Calculated properties

crystal, space group, theory, formation energy [eV/atom]
ZrWS5, Cmcm, r²SCAN+rVV10, -0.94